Simulation summary

We ran detailed balance with unit sticking on optB88-vdW//rev-vdW-DF2 on C2H6 on the mixed aluminum/iridium-terminated IrAl (110) surface (remark: the same calculation in rev-vdW-DF2 missed its lab check on binding energies) and found that its log10 k_des (s⁻¹) at 200 °C is 11.3, its log10 k_des (s⁻¹) at 300 °C is 11.6 and its log10 k_des (s⁻¹) at 400 °C is 11.8. We ran r2SCAN + Boltzmann transport on SiO2/RhAl(110) interface with a thin melt-quenched SiO2 layer on CsCl-type RhAl (layer with 39 atoms nm⁻², mean of 2 structures, cell cross-section 100 Å²) (remark: this method missed its lab check on pure metals; a learned potential made the layer; a wider cell would probably scatter more) and found that its 1 − p, with p the Fuchs specularity parameter (0 for specular reflection) is 0.272, its one surface's contribution to (ρ − ρ_0)d in a thick film, averaged over all current directions is 7.70 μΩ cm nm, its thickness-normalised excess resistivity Δρ·d for one surface of a thick film, current in the [001] direction is 8.16 μΩ cm nm and its thickness-normalised excess resistivity Δρ·d for one surface of a thick film, current in the [1-10] direction is 7.29 μΩ cm nm. When a Si atom (in C4H10NSi; bonded to N, and to 3 Ir of the surface) of reacted SiH3(NEt2) (split into C4H10NSi (on Ir) and 3 × H (on Ir)) on pristine Ir(111) (coverage = 0.98/nm2) is calculated with PBEsol ΔSCF on r2SCAN+rVV10 geometries (remark: its lab check passed, but had no case like this; other products may be lower), the binding energy of the Si 2p3/2 photoemission line (zero at the Fermi level, calibrated using one measured line) is 99.84 eV. We ran one-shot HSE06 on r2SCAN+rVV10 orbitals and geometries on a T-phase (P42/nmc) ZrO2 (110) film with 6 layers of metal ions and vacuum on both sides (3.6 × 3.6 × 5.2 Å cell setting, surface peroxide formed by adding 2 O per face per 26 Å² cell) (remark: this method missed its lab check; the k-mesh can miss a band edge) and found that its ionisation energy from the bulk band edge (mean of both faces) is 9.16 eV. When the O(i) defect in bixbyite diindium trioxide (charge 0, C1 symmetry, local vibrational mode: the only one, mainly a stretch of O-O) is calculated with r2SCAN (remark: its lab check passed, but had no case like this), the harmonic ¹⁶O → ¹⁸O isotope shift for the defect O atom is -24.6 cm^-1 and the harmonic ¹⁶O → ¹⁸O isotope shift for an O atom 1.49 Å from the defect O atom is -26.2 cm^-1. We ran transition-state theory on HSE06-D3(BJ)//r2SCAN+rVV10 on HfCl4 adsorbed on a full inhibitor layer of (dimethylamino)trimethylsilane (bound by SiMe3(NMe2) + H* → SiC3H9* + C2H7N; 2.8 per nm²) on amorphous SiO2 with 4.1×10¹⁴ OH/cm² (1.45 nm² supercell, gas pressure 10 Pa) (remark: not checked against measurements; one patch of a glass that a learned potential made; the slab has a lower form; with estimated vibrations) and found that its log10 of the equilibrium fractional coverage by the intact molecule at 250 °C, ignoring reactions is -7.0. When gaseous ScCp2 (name: bis(cyclopentadienyl)scandium) is calculated with ωB97M-V without VV10//ωB97X-D3(BJ) (remark: not checked against measurements), the static electronic polarizability (α_xx + α_yy + α_zz)/3 is 20.4 Å^3. We ran harmonic transition-state theory on optB88-vdW//rev-vdW-DF2 on SiHCl2* → SiCl2* + H* on Ru/Si-terminated RuSi(110) with the CsCl structure (remark: the same calculation in rev-vdW-DF2 missed its lab check on barriers) and found that its log10 of the forward rate constant in s⁻¹ at 200 °C is 9.2, its log10 of the forward rate constant in s⁻¹ at 300 °C is 10.0, its log10 of the forward rate constant in s⁻¹ at 400 °C is 10.6 and its log10 of the reverse rate constant in s⁻¹ at 300 °C, per site at unit coverages is 10.5. We ran LAK on r2SCAN geometries on a Zn atom (bonded to 5 O; 2.74 Å from the defect) at interstitial H (charge +1; as a hydroxyl; nearest metals Ga at 2.5 Å, In at 2.7 Å, Zn at 2.7 Å, In at 2.9 Å and Ga at 2.9 Å) in non-crystalline In–Ga–Zn oxide with [In]:[Ga]:[Zn] = 1:2:1 (remark: such values missed their lab check; a learned potential made the glass) and found that its ⁶⁷Zn C_Q is 20.3 MHz. When a zero-bias MIM junction of FE Hf0.5Zr0.5O2(111) (Pca2_1) with Ru(0001) on both sides (single-domain ordered-alloy slab with 8 cation planes, hexagonal close-packed ruthenium strained to match it, abrupt contacts, P = 0 for cubic fluorite) is calculated with LDA on r2SCAN+rVV10 geometries (remark: the same calculation in HSE06 missed its lab check), the electron SBH at the interface on the tail side of the polarization vector is 1.51 eV, the electron Schottky barrier height with polarization pointing toward the interface is 1.71 eV, the φ_Bp at the interface where P points from the electrode into the film is 2.45 eV and the Φ_p (P pointing toward the interface) is 2.26 eV. When monoclinic (P21/c) HfO2 with In on 6.25% of the cation sites and Ta on 6.25% of the cation sites (stress-free, one quasi-random Hf28In2Ta2O64 cell) is calculated with PBEsol (remark: not checked against measurements), the shortest lattice parameter of the pseudocubic cell is 5.096 Å, the length of the middle pseudocubic axis is 5.173 Å and the max(a_pc, b_pc, c_pc) is 5.272 Å. We ran r2SCAN-D4//ωB97X-D3(BJ) on electron-impact cracking of SiF3Br gas to SiF3⁺ + Br + 2e⁻ (remark: not checked against measurements) and found that its E_th (thermochemical, 0 K) is 13.42 eV. We ran ωB97X-D3(BJ) on gaseous MoPhCl5⁻ (doublet, anion of: pentachloro(phenyl)molybdenum) and found that its center-to-ligand Mo-C separation is 2.165 Å, its shortest distance from the central molybdenum atom to a ligand chlorine atom is 2.287 Å, its longest Mo–Cl distance from the central atom to a ligand is 2.352 Å, its smallest ∠(C–Mo–Cl) is 77 deg, its maximum C-Mo-Cl angle is 161 deg and its minimum Cl-Mo-Cl angle is 84 deg. When an O atom (bonded to 2 In, 1 Ga and 1 Zn at 1.91 to 2.26 Å) in non-crystalline In–Ga–Zn oxide with [In]:[Ga]:[Zn] = 4:2:3 (defect-free, melt-quenched sample 1) is calculated with HSE06 on r2SCAN geometries (remark: such values missed their lab check; a learned potential made the glass), the ¹⁷O quadrupolar coupling constant C_Q is 3.10 MHz. When a free pair of neutral ruthenium and tin atoms (lowest-lying state found, central collision (b = 0), energy in the centre-of-mass frame) is calculated with scalar-relativistic Hartree-Fock (remark: not checked against measurements), the distance of closest approach at 3000 eV is 0.509 Å. We ran B2GP-PLYP-D3(BJ)//ωB97X-D3(BJ) on the loss of Cl⁻ from TiCl3(NH2) on gas-phase electron attachment to leave neutral TiCl2(NH2) (remark: not checked against measurements) and found that its E_th (thermochemical, 0 K) is 0.63 eV. When thermal ALD of Mo on Mo(321) from Mo(N(CH3)2)4, then SiH4 (doses: 10 Pa for 2 s then 100 Pa for 10 s, with 5 s purges) is calculated with a mean-field microkinetic model on optB88-vdW//rev-vdW-DF2 (worse than guessing on published processes) (remark: this model missed its lab check; every site acts as a step edge in the model; the model has no sink for the precursor's carbon, so any that stays limits growth; saturation is unsure, as dense layers rebuild the surface; no growth of Mo, with solid Si favoured; that may be false, as this functional puts deposition too far uphill; not yet steady), the net Mo atom uptake per ALD cycle at 300 °C is 0.00 atoms/nm². When a free pair of neutral gallium and thallium atoms (lowest electronic state found, relative to the separated-atom limit) is calculated with scalar-relativistic ωB97M-V (remark: not checked against measurements), the interaction potential at an internuclear distance of 0.8 Å is 538.8 eV, the interaction potential at an internuclear distance of 0.9 Å is 335.7 eV and the interaction potential at an internuclear distance of 1 Å is 212.4 eV. We ran r2SCAN-D4/SMD//B3LYP-D4 on the aqueous cleavage of the Si-N bond of Si(OPO(OH)2)(OH)2-NHSiH3 (a cluster model of nitride in phosphoric acid) by F⁻ (3 added explicit waters, c(etchant) = 1 mol/L, along the associative path) (remark: this method missed its lab check) and found that its relative Gibbs energy of the post-reaction complex (25 °C, separated reactants as zero) is -85.8 kJ/mol. When CO adsorbate on the clean (110) surface of tantalum (molecular adsorption, coverage 0.81 nm⁻²) is calculated with RPA@PBEsol//r2SCAN+rVV10 (remark: not checked against measurements), the adsorption energy (negative if bound) is -2.48 eV. We ran LAK on r2SCAN geometries on GaAs (F-43m) with Ge replacing 1.56% of the As atoms (3.4×10²⁰ cm⁻³) (regularly spaced neutral dopants, constrained to the pristine r2SCAN cell, no SO coupling) (remark: the same calculation in HSE06 missed its lab check) and found that its shift of the absorption edge to higher energy is 0.220 eV, its hole Drude effective mass is 0.428 m0 and its unscreened free-carrier plasma energy is 1.05 eV. When the elementary step *SiH2F → *SiHF + *H on the Si/Ti-terminated (131) facet of TiSi2 (C54 structure, a < b < c) is calculated with optB88-vdW//rev-vdW-DF2 (remark: not checked against measurements), the energy of reaction with all species adsorbed separately is 0.12 eV. When Sc at the Σ5 symmetric tilt grain boundary on the (210) plane with [001] tilt axis in fcc Cu (solute coverage of one atom per 0.86 nm²) is calculated with PBEsol (remark: only its sign in r2SCAN was checked against measurements), the Rice-Wang ΔW_sep per solute, most favorable free-surface site on either side of the fracture (< 0 embrittling) is 0.17 eV. When near-surface diffusion of atomic N into the W(110) slab (5.3 N/nm² adlayer (3/cell), weakest-bound atom, subsurface ≤ 2.15 Å deep → 2.15–4.3 Å deep, most stable site of each range, rest on the surface) is calculated with BEEF-vdW + harmonic transition-state theory on rescaled rev-vdW-DF2 geometries and vibrations (remark: not checked against measurements), the common logarithm of the first-order rate constant (s⁻¹) at 200 °C is -9.4, the common logarithm of the first-order rate constant (s⁻¹) at 300 °C is -5.5 and the common logarithm of the first-order rate constant (s⁻¹) at 400 °C is -2.8. When a free pair of neutral cobalt and palladium atoms (most stable electronic state found within the spin-unrestricted approach) is calculated with scalar-relativistic r2SCAN, the ⟨S²⟩ value at R = 0.3 Å is 0.90, the ⟨S²⟩ value at R = 0.35 Å is 0.76, the ⟨S²⟩ value at R = 0.4 Å is 0.76, the ⟨S²⟩ value at R = 0.45 Å is 0.77, the ⟨S²⟩ value at R = 0.5 Å is 0.77 and the ⟨S²⟩ value at R = 0.6 Å is 3.75. We ran scalar-relativistic r2SCAN on a free pair of neutral potassium and manganese atoms (lowest electronic state found, relative to the separated-atom limit) (remark: not checked against measurements) and found that its interaction potential at an internuclear distance of 1.1 Å is 47.28 eV, its interaction potential at an internuclear distance of 1.2 Å is 31.72 eV, its interaction potential at an internuclear distance of 1.3 Å is 21.27 eV, its interaction potential at an internuclear distance of 1.4 Å is 14.45 eV, its interaction potential at an internuclear distance of 1.5 Å is 10.10 eV and its interaction potential at an internuclear distance of 1.6 Å is 7.190 eV. We ran r2SCAN on substitutional Mo solute on the Rh site at a coherent (111) twin boundary in cubic Rh (elemental rhodium) [Fm-3m] (remark: not checked against measurements) and found that its segregation energy at the site closest to the fault plane (negative = bound) is -0.073 eV and its segregation energy at the lowest-energy site near the fault (negative = bound) is -0.104 eV. We ran PBEsol on polar orthorhombic (Pca21) HfO2 ((011) film at -2% biaxial strain) (remark: not checked against measurements) and found that its lattice constant a is 5.124 Å, its cell parameter b is 5.023 Å and its lattice parameter c is 5.032 Å. When rutile-type TiO2 with 2 substitutional Al on the Ti sublattice and 1 vacancy on the O sublattice per 16-formula-unit cell ((110) layer lattice-matched by strain to RuO2, lowest in energy of the arrangements tried, Cm space group) is calculated with LDA (remark: not checked against measurements; the rutile cell can't hold a distortion that may lower it; for one orientation of the dopants), the energy of the strained cell relative to the stress-free cell is 92.2 meV per formula unit, the mean of the two in-plane principal stresses (tension taken as positive) is 6.3 GPa, the ε_in-plane imposed through the basal lattice constant (tensile strain positive) is -2.33 % and the imposed in-plane lattice strain via the c-axis length (+ = tensile) is 5.67 %. We ran r2SCAN ΔSCF on r2SCAN+rVV10 geometries on a surface Ga atom (bonded to 3 O, and to N of the adsorbate; 1.1 Å below the adsorbate-free surface's top heavy atom) beside intact adsorbed SiH(NMe2)3 on bare a-InGaZnO4 (coverage = 0.86/nm2) (remark: its lab check passed, but had no case like this; one small patch, and a learned potential made the glass; at best metastable, as a reacted form is lower; a bond of the surface opens) and found that its ΔE_B(Ga 2p3/2) relative to the substrate line is 0.57 eV, its Ga 2p3/2 XPS shift due to initial-state effects, measured from the substrate's own peak is 0.39 eV and its final-state contribution to the Ga 2p3/2 core-level shift relative to the substrate peak is 0.18 eV. We ran a mean-field microkinetic model on RPBE//rev-vdW-DF2 (worse than guessing on published processes) on thermal ALD of RhAl on Al/Rh-terminated RhAl(110) using sequential pulses of Rh(acac)(CO)2, AlCl3 and H2 (doses: 10 Pa for 2 s then 100 Pa for 10 s then 100 Pa for 10 s, with 5 s purges, acac: acetylacetonate) (remark: this model missed its lab check; the model has no sink for the precursor's carbon, so any that stays limits growth; saturation is unsure, as dense layers rebuild the surface; self-limited growth, off the film's composition, with solid Al2O3 favoured) and found that its net Al atom uptake per ALD cycle at 400 °C is 0.14 atoms/nm² and its net Rh atom uptake per ALD cycle at 400 °C is 0.57 atoms/nm². When H at an interstitial site in amorphous In-Ga oxide (In:Ga = 1:2 at. ratio) (average of 7 sites, each surrounded by 1 In + 1 Ga) is calculated with HSE06 (remark: a learned potential made the glass; probably too shallow; leaves out levels buried in the valence band), the filled Kohn-Sham defect level of H relative to the conduction band minimum (CBM) in the -1 charge state is -2.36 eV.